First-principles data

Compound  Symmetry  Case  experiment  Functional  Remark  Result
Ca₄Mg intermetallic  P-42₁c  (001) face, t_film = 15.4 Å  -  r2SCAN meta-GGA  -  surface energy γ 0.62 J m-2
indium gallium phosphide In₂Ga₃P₅  I-4m2  (100) face, t_film = 5.9 Å  -  vdW-DF3-opt2  -  ionization potential (IP) 5.34 eV
titanium indium nitride Ti₆In₂N  P-3m1  (10-10) face, t_film = 5.1 Å  -  DFT-LDA  -  WF 4.27 eV
akimotoite (MgSiO₃)  R-3  magnesium-site palladium (Pd_Mg), 1-in-8 replacement  undoped MgSiO3 (enstatite, Pbca): band gap 8.8 eV (300 K, normal-incidence specular reflectance)  mBEEF  -  calculated max. energy gap near E_F 3.127 eV; calculated gap between the highest occupied and lowest unoccupied levels 1.940 eV
Sc₃RhGaAl₂SnGe  Pm  -  -  rev-vdW-DF2  -  DOS within ~0.4 eV of E_F 0.372 states/eV per atom
YCuBC  P4/nmm  (100) face, t_film = 5.3 Å  -  HSE06 hybrid DFT  doubtful: it includes the strain energy of another functional's geometry  surface energy γ 2.02 J m-2
BaPt₂Zn₄ intermetallic  P4₂/mnm  (100) face, t_film = 3.9 Å  -  r²SCAN+D3(BJ)  -  surface energy γ 1.41 J m-2
ScAsTe  -  thin film exposing the (010) face, around 8 Å in thickness, indices relative to the ordered structure's axes, outermost As exchanged for P  -  r2SCAN meta-GGA  -  electron affinity χ 4.28 eV
Mg2ZnGa9  P4/mmm  Sn substituting for Ga (site 3 of 4), 1 in 18  -  r2SCAN meta-GGA  doubtful: the cells may differ in a second way, such as a distortion that only some of them made, so their differences needn't come from the stated change  substitution energy 0.32 eV
strontium zinc aluminum silicide SrZn₂AlSi  I4mm  (100) face, t_film = 8.5 Å  -  HSE12s  doubtful: it includes the strain energy of another functional's geometry  surface energy γ 0.94 J m-2
MoRh2Zn  P4/mmm  -  -  DFT (PBEsol)  -  DOS within ~0.4 eV of E_F 0.610 states/eV per atom
Ag₄Zn₅ intermetallic  I4/mmm  -  -  HSE06 hybrid DFT  -  DOS within ~0.2 eV of E_F 0.210 states/eV per atom
Co₃C₂Se₂O₁₀  C2/m  cobalt-site iridium (Ir_Co) (site 1 of 2), 1-in-6 replacement  -  r2SCAN meta-GGA  -  unit-cell parameter a 9.283 Å; unit cell dimension b 6.423 Å; unit cell dimension c 7.537 Å; average bond length at the dopant site (6 nearest neighbors) 2.060 Å; lattice volume change on a per-atom basis -1.988 %
Eu₂H₃Br  P-3m1  -  -  HSEsol  -  magnetization M 2.33 Bohr magnetons per atom
double perovskite Sr₂IrCuO₆  -  -  -  DFT (PBEsol)  not the ground state  DOS within ~0.2 eV of E_F 0.487 states/eV per atom; spin polarization around the Fermi energy 31.96 %; G_H 47.59 GPa; modulus of elasticity (Hill average) 127.6 GPa; c11 231.8 GPa; c12 87.39 GPa
Ta5Nb3C8  P4/mmm  Hf substituting for Ta (site 2 of 2), 1 in 10  -  r2SCAN meta-GGA  -  DOS within ~0.4 eV of E_F 0.314 states/eV per atom